First-principles data

We ran r2SCAN meta-GGA on orthorhombic MgPtO3 (No. 63) and found that its cell volume per atom is 10 A^3/atom.
When MgAgAl4 (C2/m) (+1.6% biaxial strain in the (001) plane) is calculated with DFT-LDA, the electronic DOS in a window of about ±0.2 eV centered on the Fermi energy is 0.374 states/eV per atom.
When rhombohedral PdPt2Sb2 (No. 166) (uniaxial strain ∥ [1-100]: +2%) is calculated with PET-OMat-S (machine-learned potential), the cell volume per atom is 20 A^3/atom.
When Sr4SSe3 (Pmmm) is calculated with PET-MAD-S 1.6 (machine-learned potential), the formation enthalpy is -2.4 eV atom⁻¹.
We ran GGA-PBEsol on cubic Hf3N4 (I-43d) (+3% uniaxial strain along [110]) and found that its elastic strain energy is 9.122 meV per atom and its uniaxial stress (tension positive) is 8.439 GPa.
When tetragonal Hf2SiAs3 (No. 115) is calculated with GGA-PBEsol, the resistivity ρ at 300 K is 30 uOhm cm.
When orthorhombic Co4CuAgAl2 (No. 65) is calculated with HISS, the total magnetic moment per atom is 0.9 Bohr magnetons per atom.
We ran r2SCAN meta-GGA on hexagonal Fe3Ni3Sb2As (No. 174) (remark: not the ground state; doubtful: the cell and its end members may not have kept one structure) and found that its mixing energy relative to FeNiAs and FeNiSb in the P-62m structure is -33.94 meV per atom.
When monoclinic Na2Pb2S3 (No. 12) is calculated with GGA-PBEsol (remark: without LO-TO splitting), the top zone-centre optical mode is 251 cm⁻¹.
When tetragonal Hg2GeSiAs4 (No. 82) is calculated with MACE-MPA-0 (machine-learned potential), the formation enthalpy is 0.0 eV atom⁻¹.
We ran HSE06 hybrid DFT on cubic Mg2NiAu (No. 225) (lattice parameters set to Mg2NiCu values) and found that its theoretical energy band gap is 0.0 eV.
When monoclinic PtSnSeS2 (No. 12) (-2.25% biaxial (010) strain at constant perpendicular cell length) is calculated with EV93, the theoretical minimum direct band gap is 1.455 eV.